Computed values

Within PBEsol, 15 µm of 4H-GaN, doped to 8e15 cm⁻³ is found to have an energy relative to the constituent binaries of 3.4 meV atom⁻¹.

Within PBEsol, a 1 µm thick In2AsP layer with a doping concentration of 3 × 10¹⁶ cm⁻³ is found to have an energy relative to the constituent binaries of 5.9 meV atom⁻¹.

Ga2In2As3P at −1.2% strain was studied in PBEsol, where its energy relative to the constituent binaries equals 36.4 meV atom⁻¹.

Within PBEsol, a 10-micrometer layer of the 2H polytype of AlGaN2 with 2.3 × 10¹⁶ dopant atoms/cm³ is found to have an energy relative to the constituent binaries of 7.9 meV atom⁻¹.

a 20 µm thick 2H-AlGa3N4 layer with a doping concentration of 4 × 10¹⁵ cm⁻³ was studied in PBEsol, where its energy relative to the constituent binaries equals 4.1 meV atom⁻¹.